Computed values

compound & symmetry & theory & result \\
\hline
Ba$_{2}$Ag$_{3}$Al$_{5}$ & Ibam & r2SCAN & states at the Fermi level 0.46 per eV per atom \\
ThCu$_{4}$Au & F-43m & r2SCAN & mean Bader basin volume (Th) 19.7 Å³; mean Bader basin volume (Cu) 13.1 Å³; mean Bader basin volume (Au) 21.6 Å³ \\
AcAl(PO$_{4}$)$_{2}$ & C2/m & r2SCAN & formation energy -3.1 eV/atom \\
C$_{14}$H$_{10}$Cl$_{2}$O$_{2}$ & P-1 & r2SCAN+rVV10 & hole mass (at 10° from a) 3.0 m_e; hole mass (at 15° from [111]) 8.9 m_e; hole mass (at 12° from [01−1]) 46 m_e \\
Mg$_{4}$Ir$_{2}$InSi & P-6m2 & r2SCAN & absorption of a small sphere in water (400 to 700 nm) 20 μm²/μm³; absorption of a small sphere in water (700 to 1350 nm) 6.6 μm²/μm³ \\
Ba$_{2}$SiTe$_{2}$Se$_{2}$ & P2$_{1}$/m & r2SCAN+rVV10 & computed band gap 1.9 eV \\
MnPdZn2 & Fm-3m & r2SCAN & net magnetic moment 1.0 μB/atom \\
antiperovskite Lu$_{3}$InN & Pm-3m & r2SCAN & interband ε2 (0.5 eV) 0.00; interband ε2 (0.75 eV) 0.00; interband ε2 (1 eV) 0.00; interband ε2 (1.25 eV) 1.6; interband ε2 (1.5 eV) 12; interband ε2 (2 eV) 23 \\